Simulation summary

Ag₃Au₃Zn₁₀ [P6̄2m, hexagonal] | r²SCAN | bare plasma frequency ωpl: 5.41 eV | root-mean-square Fermi velocity: 9.65 ×10⁵ m/s | electrical resistivity times electron MFP: 17.1 ×10⁻¹⁶ Ω m² | minimum plasma frequency: 5.03 eV | maximum plasma frequency: 6.10 eV | ρλ product along the best axis: 13.6 ×10⁻¹⁶ Ω m²
TiIrGe [Ima2, orthorhombic] | r²SCAN | bare plasma frequency ωpl: 1.57 eV | root-mean-square Fermi velocity: 1.39 ×10⁵ m/s | electrical resistivity times electron MFP: 32.3 ×10⁻¹⁶ Ω m² | minimum plasma frequency: 1.18 eV | maximum plasma frequency: 2.09 eV | ρλ product along the best axis: 19.5 ×10⁻¹⁶ Ω m²